Calculated properties

In2AuPd2 (P4/mbm, #127) | DFT (PBEsol) | lowest optical-branch frequency at the BZ center (negative for an imaginary mode): 11.99 cm^-1
Zn2Ni3Ti (P4/mmm, #123) | MACE-MPA-0 (machine-learned potential) | lowest optical-branch frequency at the BZ center (negative for an imaginary mode): 95.17 cm^-1
Hf5Rh4Cu (P4/mmm) | PET-MAD-S 1.6 (machine-learned potential) | lowest optical-branch frequency at the BZ center (negative for an imaginary mode): 31.61 cm^-1
PbCa2Br6 (C2/m, #12) | SevenNet-l3i5+D3(BJ) (machine-learned potential) | lowest optical-branch frequency at the BZ center (negative for an imaginary mode): 15.42 cm^-1
ReWTaS6 (Cm, #8) | rVV10 | lowest optical-branch frequency at the BZ center (negative for an imaginary mode): 97.88 cm^-1
Ni5Pd7 (C2/m, #12) | MACE-MPA-0 (machine-learned potential) | lowest optical-branch frequency at the BZ center (negative for an imaginary mode): 44.11 cm^-1
Ga2BaGe2 (I4/mmm, #139) | DFT (PBEsol) | lowest optical-branch frequency at the BZ center (negative for an imaginary mode): 73.24 cm^-1
InAgIrMg (F-43m, #216) | PET-OMAD-S (machine-learned potential) | lowest optical-branch frequency at the BZ center (negative for an imaginary mode): 95.57 cm^-1
Al3CuAg (I4mm, #107) | PET-OMat-S (machine-learned potential) | lowest optical-branch frequency at the BZ center (negative for an imaginary mode): 42.27 cm^-1
PtRhW (Imm2, #44) | DFT (PBEsol) | lowest optical-branch frequency at the BZ center (negative for an imaginary mode): 119.8 cm^-1
CaIrP (I41md) | DFT (PBEsol) | lowest optical-branch frequency at the BZ center (negative for an imaginary mode): 75.15 cm^-1
InRhLa4 (C2/c, #15) | DFT (PBEsol) | lowest optical-branch frequency at the BZ center (negative for an imaginary mode): 24.52 cm^-1
Ni3Pd4TiGe4 (P-42m, #111) | DFT (PBEsol) | lowest optical-branch frequency at the BZ center (negative for an imaginary mode): 43.19 cm^-1
Sc2Pd2Ge (C2/c) | PET-OMat-S (machine-learned potential) | lowest optical-branch frequency at the BZ center (negative for an imaginary mode): 78.83 cm^-1
HgCd2SeTe2 (Cmc2_1, #36) | DFT (PBEsol) | lowest optical-branch frequency at the BZ center (negative for an imaginary mode): 22.90 cm^-1
Cu5Co2 (C2/m, #12) | DFT (PBEsol) | lowest optical-branch frequency at the BZ center (negative for an imaginary mode): 117.9 cm^-1